formula, system, functional, remark, result
"hydroxylated wurtzite ZnO(0001), with 5.6 bridging OH per nm²", "reaction Ru(EtCp)2 → Ru(EtCp)* + EtCp* (Ru(EtCp)2 = bis(ethylcyclopentadienyl)ruthenium), 1.08 nm² cell, gas at 10 Pa", transition-state theory on optB88-vdW//r2SCAN+rVV10, "r2SCAN+rVV10 missed its lab check on sticking probabilities; crowded by its periodic images; the polar slab has an unscreened field; the product can fall back, so it assumes a further step that takes 1 s; the saddle covers only part of the step", "log10 of the net rate per site in s⁻¹, ignoring competing reactions (150 °C) -5.2; log10 of the net rate per site in s⁻¹, ignoring competing reactions (250 °C) -5.9; log10 of the net rate per site in s⁻¹, ignoring competing reactions (350 °C) -7.1; log10 of the net rate per site in s⁻¹, ignoring competing reactions (450 °C) -8.0"
bare noncrystalline HfO2, "reaction Ru(dmbd)(CO)3 → RuC9H10O3* (in which its C bonds to the surface's O; Ru(dmbd)(CO)3 = tricarbonyl(2,3-dimethylbutadiene)ruthenium), supercell area of 1.19 nm²", ωB97M-V//r2SCAN+rVV10, r2SCAN+rVV10 missed its lab check on barriers; one patch of a glass that a learned potential made, activation barrier (from the adsorbed state) 0.72 eV; transition-state energy (relative to the separated reactants) -0.64 eV
"methylated amorphous SiO2 (a model of SiOCH), with 2.8 Si-CH3 and 1.4 OH per nm², carrying the product of O-H* + Mo(C6H6)2 → O-Mo(C6H6)(C6H6·H)*", "reaction Mo(C6H6)(C6H6·H)* + H2 → Mo(C6H6·H)(H2)* + C6H6 (with the co-reactant's H-H bond parted), supercell area of 1.45 nm²", r2SCAN+rVV10, not checked against measurements; a lower path may exist; one patch of a glass that a learned potential made; the slab may have a lower form, activation barrier (from the adsorbed state) 0.78 eV; transition-state energy (relative to the separated reactants) 0.72 eV
bare Cu(111), "reaction [C4H9S]* + Si(NCO)4 → NCO* + [C4H9S]Si(NCO)3 at a full inhibitor layer of butanethiol (bound by BuSH → C4H9S* + ½ H2; 6.1 per nm²), less one molecule per cell,, 1.48 nm² cell", r2SCAN+rVV10, -, Bader charge of the reacting Cu atom at the transition state 0.22 e; Bader charge of the reacting S atom at the transition state -0.74 e; Bader charge of the reacting Si atom at the transition state 3.12 e; Bader charge of the reacting N atom at the transition state -1.43 e
bare Ru(0001), "bis(acetylacetonato)dicarbonylruthenium adsorbed on a full inhibitor layer of bis(dimethylamino)dimethylsilane (bound by SiMe2(NMe2)2 → SiC6H17N2* + ½ H2; 1.9 per nm²), 1.57 nm² cell", transition-state theory on r2SCAN+rVV10, not checked against measurements; with estimated vibrations, Arrhenius activation energy of molecular desorption (250 °C) 0.66 eV; log10 of the prefactor of molecular desorption in s⁻¹ (250 °C) 18.7; log10 of the rate constant of molecular desorption in s⁻¹ (150 °C) 10.8; log10 of the rate constant of molecular desorption in s⁻¹ (250 °C) 12.3
"bare cubic TaN(100), distorted", "reaction C2H3O2* → CH3* + CO2 at a full inhibitor layer of acetic acid (bound by AcOH → C2H3O2* + ½ H2; 5.2 per nm²), 1.54 nm² cell", transition-state theory on optB88-vdW//r2SCAN+rVV10, r2SCAN+rVV10 missed its lab check on layers' densities and losses; a structure isn't fully relaxed; the ideal slab's distortion is peculiar to this cell; with estimated vibrations, Arrhenius activation energy of desorption of the gaseous product (250 °C) 0.66 eV; log10 of the rate constant of desorption of the gaseous product in s⁻¹ (250 °C) 9.5
"W (110), bare", "tetrakis(dimethylamido)hafnium adsorbed on a full inhibitor layer of butylsilane (bound by SiH3(nBu) → SiC4H11* + ½ H2; 4.7 per nm²), supercell area of 1.48 nm²", transition-state theory on optB88-vdW//r2SCAN+rVV10, not checked against measurements; with estimated vibrations, log10 of the rate constant of molecular desorption in s⁻¹ (150 °C) 10.3; log10 of the rate constant of molecular desorption in s⁻¹ (250 °C) 12.0
bare TiN(100) slab, "reaction Co(CO)3(NO) → O* + C3CoNO3* at a full inhibitor layer of aniline (bound by aniline → C6H6N* + ½ H2; 4.5 per nm²), less one molecule per cell,, supercell area of 1.78 nm²", r2SCAN+rVV10, not checked against measurements; the top may be a constrained point on the way into the layer, "transition-state energy (relative to the separated reactants) -0.29 eV; shift of the transition-state energy by the inhibitor (inhibited less uninhibited surface, each at its best site) 1.66 eV"